formula & space group & case & method & out-of-plane strain ε$_{⊥}$ for the (10-10) orientation [%] \\
\hline
rhombohedral ordered In$_{0.75}$Ga$_{0.25}$As$_{0.25}$Sb$_{0.75}$ & R3m & -0.8% biaxial strain in the (10-10) plane & DFT-PBEsol & 0.666 \\
rhombohedral scandium indium sulfide (ScIn$_{3}$S$_{6}$) & R-3 & -0.5% biaxial strain in the (10-10) plane & DFT-r2SCAN & 0.487 \\
rhombohedral intermetallic LuNi$_{4}$Ga$_{2}$Al & R-3m & -0.5% biaxial strain in the (10-10) plane & DFT-r2SCAN & 0.446 \\
rhombohedral TiNb$_{3}$CN$_{3}$ & R3m & -3% biaxial strain in the (10-10) plane & DFT-r2SCAN & 2.404 \\
rhombohedral intermetallic Zr$_{3}$TaNb$_{8}$ & R3m & -0.5% biaxial strain in the (10-10) plane & DFT-r2SCAN & 0.686 \\
Ni3Ti-type TiPt$_{3}$ & - & +1% biaxial strain in the (10-10) plane & DFT-r2SCAN & -0.807 \\
Cu6Sn & R-3m & +1.5% biaxial strain in the (10-10) plane & DFT-r2SCAN & -2.046 \\
rhombohedral intermetallic Ta$_{2}$Mo$_{5}$ & R-3m & +2% biaxial strain in the (10-10) plane & DFT-r2SCAN & -1.743 \\
rhombohedral chromium hafnium carbide (Cr$_{2}$Hf$_{2}$C$_{3}$) & R3m & -1% biaxial strain in the (10-10) plane & DFT-r2SCAN & 0.854 \\
In7PAs4Sb2 & R3m & +3% biaxial strain in the (10-10) plane & DFT-r2SCAN & -2.151 \\
rhombohedral intermetallic Ru$_{3}$Ir$_{2}$Ni$_{2}$ & R-3m & +1% biaxial strain in the (10-10) plane & DFT-r2SCAN & -0.628 \\
rhombohedral scandium sulfide (Sc$_{3}$S$_{2}$) & R-3m & -1.5% biaxial strain in the (10-10) plane & DFT-r2SCAN & 1.066 \\
rhombohedral chromium diboride & R-3m & +1.2% biaxial strain in the (10-10) plane & DFT-r2SCAN & -0.475 \\
rhombohedral intermetallic CaSn$_{2}$Bi$_{2}$ & R-3m & -1% biaxial strain in the (10-10) plane & DFT-r2SCAN & 0.659 \\